{"formula": "BaSrPb2Zn2N4", "sg": "Amm2", "xc": "r2SCAN0", "calculated band-gap energy [eV]": 1.5}
{"formula": "TiV₂Mo", "sg": "No. 225", "xc": "r2SCAN+SOC", "calculated band-gap energy [eV]": 0.0}
{"formula": "Sr₂CuO₂ClI", "sg": "No. 107", "xc": "PBEsol+DMFT", "maximum long-time d-shell magnetic moment in the paramagnetic phase [μ_B]": 0.820, "largest instantaneous d-shell moment m_inst [μ_B]": 0.925}
{"formula": "VMo₃S₇Se", "sg": "No. 8", "case": "with the lattice vectors of TaMo₃S₇Se", "xc": "r2SCAN+D3(BJ)", "mean nearest-neighbour distance [Å]": 2.397, "average V-site bond length (6 nearest neighbors) [Å]": 2.362}
{"formula": "Pb2Cd2SSe3", "sg": "Cm", "xc": "GGA-PBEsol", "mass density [g/cc]": 7.715, "mean nearest-neighbour distance [Å]": 2.827, "lattice parameter a [Å]": 13.57, "unit cell dimension b [Å]": 4.108, "lattice parameter c [Å]": 7.119, "lattice parameter β (conventional cell) [°]": 100.1}
{"formula": "LaAuCu₂", "sg": "No. 63", "xc": "BLYP", "density of states N(E) averaged over approximately EF ± 0.2 eV [states/eV per atom]": 0.557, "total energy with respect to the Amm2 structure [meV atom⁻¹]": 8.01}
{"formula": "MgVI4", "sg": "C2/m", "case": "spins parallel", "xc": "TPSSh", "total magnetic moment per atom [μ_B/atom]": 0.5}
{"formula": "CuMnCl3I", "sg": "P1", "xc": "GGA-PBEsol", "total magnetic moment per atom [μ_B/atom]": 0.7}
{"formula": "CrVF6", "sg": "R-3", "xc": "r²SCAN", "largest atomic spin magnetic moment [μ_B]": 2.901}
{"formula": "C10H4N2S2", "sg": "P-1", "case": "+0.5% biaxial strain in the (010) plane", "xc": "rVV10", "calculated minimum direct band gap [eV]": 1.971}
{"formula": "MnVPt₆Ni", "sg": "No. 42", "xc": "GGA-PBEsol", "total magnetic moment per atom [μ_B/atom]": 0.4}
{"formula": "ruthenium metal (Ru)", "xc": "LDA", "density of states N(E) averaged over approximately EF ± 0.2 eV [states/eV per atom]": 0.779, "average band velocity magnitude at EF [10⁵ m/s]": 6.694}
{"formula": "Ag5Pd3Al", "sg": "Imm2", "case": "+1.2% biaxial strain in the (010) plane", "xc": "r²SCAN", "largest Al–ligand distance in the first coordination shell [Å]": 2.919, "lattice strain perpendicular to the (010) planes [%]": -1.344}
{"formula": "BaHfSe₃", "sg": "No. 194", "xc": "r²SCAN", "formation energy [eV per atom]": -1.9}
{"formula": "Sc₄Po₃Te", "sg": "No. 221", "xc": "GGA-PBEsol", "density of states N(E) averaged over approximately EF ± 0.2 eV [states/eV per atom]": 0.833, "Voigt–Reuss–Hill shear modulus [GPa]": 22.38, "VRH-averaged elastic modulus E [GPa]": 60.02, "elastic stiffness c11 [GPa]": 148.8, "elastic stiffness c12 [GPa]": 20.04, "elastic stiffness c44 [GPa]": 8.95}
{"formula": "Sc₃VO₆", "sg": "No. 146", "xc": "GGA-PBEsol", "remark": "doubtful: two programs disagree under PBEsol", "589 nm extinction coefficient": 0.512, "193 nm extinction coefficient": 1.346}
{"formula": "Nb2SSeTe2", "sg": "P3m1", "xc": "rVV10", "remark": "without LO-TO splitting", "highest phonon wavenumber at q = 0 (without LO–TO splitting) [cm-1]": 317}
{"formula": "Sc₂TaNbO₈", "sg": "No. 30", "case": "under biaxial strain of +2.4% in the (001) plane", "xc": "MACE-MPA-0 (machine-learned potential)", "strain-induced change in total energy [meV atom⁻¹]": 13.82, "average in-plane stress (tensile positive) [GPa]": 7.583}
{"formula": "Na2MgTiS4", "sg": "I-42m", "xc": "TASK", "hole effective mass (harmonic mean over directions) [m₀]": 0.933}
{"formula": "NbTi2O6", "sg": "P-31m", "xc": "mBEEF", "density of states N(E) averaged over approximately EF ± 0.2 eV [states/eV per atom]": 0.476, "near-EF spin polarization [%]": 88.53, "largest atomic spin magnetic moment [μ_B]": 0.357}
{"formula": "Ti₂GaC MAX phase", "case": "under biaxial strain of +3% in the (11-20) plane", "xc": "LAK", "density of states N(E) averaged over approximately EF ± 0.2 eV [states/eV per atom]": 0.319}
{"formula": "Mg₇MnO₈", "sg": "No. 123", "xc": "r²SCAN", "total magnetic moment per atom [μ_B/atom]": 0.3}
{"formula": "niobium monoselenide (NbSe)", "sg": "No. 129", "xc": "vdW-DF3-opt2", "calculated band-gap energy [eV]": 0.0}
{"formula": "LiHfPtGa", "sg": "F-43m", "xc": "GGA-PBEsol", "elastic stiffness c44 [GPa]": 112.1, "median optical excitation energy [eV]": 3.278, "polycrystalline Poisson's ratio ν (Hill average)": 0.289, "longitudinal acoustic velocity (polycrystalline average) [km s⁻¹]": 4.487, "polycrystalline shear wave velocity [km s⁻¹]": 2.444, "Debye temperature from elastic wave velocities [K]": 328.1}